Computed values

unmodified Cu₂O (111) surface, ordered monolayer of the carboxylic acid C9H18O2 (R-COOH → RCOO* + H*, R = octyl, H* on a surface anion), grafting density 4.84 molecules/nm², 3 per simulation cell; rev-vdW-DF2 (remark: not checked against measurements; a non-stoichiometric surface may be more stable; not every molecule is bonded to the surface; protons moved, so the layer isn't quite the equation's product; includes a rearrangement of the surface); reaction energy per molecule relative to the uncoated surface and gas-phase molecules (negative = favorable): -1.87 eV; SAM formation energy per area vs the unfunctionalized surface and gas-phase precursor (favorable when negative): -9.1 eV/nm²
NiGa (Pm-3m), slip by 1/2[1-11] on (110); RPBE on r2SCAN geometries (remark: not checked against measurements); generalized stacking fault energy (GSFE) at the end of the slip path, relaxed only normal to the fault plane: 422 mJ/m²
rearranged form of amorphous Si3N4 with F and NH, after replacing 2.6 N per nm² by 3 F each, reaction N(surface) + 3/2 F2(g) → 3 F(surface) + 1/2 N2(g), A = 1.16 nm² per surface cell; RPBE//r2SCAN+rVV10 (remark: not checked against measurements; a rebuilt layer, which a real surface needn't reach; its edge-sharing tetrahedra may be unusually reactive; one patch of a glass that a learned potential made); integral reaction energy at this coverage, averaged from zero coverage: -10.73 eV
substitutional nitrogen impurity (N_O) in amorphous In-Ga-Zn-O of composition In:Ga:Zn = 1:2:1, site: O, original bonds: O–Ga 1.85 Å, O–Ga 1.86 Å, O–In 2.22 Å; HISS (remark: a learned potential made the glass; not checked against measurements, and a related check on crystals missed; one site in one model; includes a lasting rearrangement of the glass); incorporation energy of ½N₂ into the O vacancy (initial charge 0, final charge -1, Fermi energy at the CBM, negative if exothermic): -1.01 eV; incorporation energy of ½N₂ into the O vacancy (initial charge +2, final charge -1, Fermi energy at the CBM, negative if exothermic): -1.00 eV
α-alumina, substitutional P on the Al site, neutral charge state; HSE06; phosphorus–oxygen distance for the 3 closest oxygen neighbors: 1.70 Å; harmonic phosphorus–oxygen stretch constant for the 3 closest oxygen atoms: 9.1 eV/Å²; P–O distance (4th to 6th nearest O atoms): 2.40 Å; bond-stretching force constant k between P and its 4th through 6th closest O atoms: 1.4 eV/Å²
F-doped amorphous In-Ga-O (one F_O, In:Ga = 1:1), first shell of the O site before the defect is introduced: Ga at 1.83 Å, In at 2.11 and 2.16 Å; HISS (remark: a learned potential made the glass; not checked against measurements; one site in one model; includes a lasting rearrangement of the glass); transition level ε(1+/1-) measured down from the CBM: -0.19 eV
slab model of the monoclinic HfO₂ (001) surface (P21/c, free-standing, 8 cation layers), each face losing 2 O per 26 Å² and gaining 2 F for every O lost; LDA on r2SCAN+rVV10 geometries (remark: not checked against measurements); surface energy σ (mean of both faces, relative to the crystal and free HF and H2O at 0 K): -1.02 J m⁻²; ΔE vs. bulk m-phase (P21/c) and free HF and H₂O at 0 K: -209.2 meV per cation; reaction energy ΔE_r of the pristine film with HF, releasing H₂O, per O replaced by 2 F (negative if favourable): -2.470 eV; abs(E_vac(top face) − E_vac(bottom face)): 0.00 eV
gaseous SbCl2Br, name: bromodichloroantimony; ωB97M-V//ωB97X-D3(BJ); Br 4p component of the MO emptied upon vertical ionization: 32 %; Cl 3p component of the MO emptied upon vertical ionization: 30 %; Sb 5p component of the MO emptied upon vertical ionization: 20 %; Sb 5s component of the MO emptied upon vertical ionization: 16 %; RMS radius of the vertically ionized orbital: 2.2 Å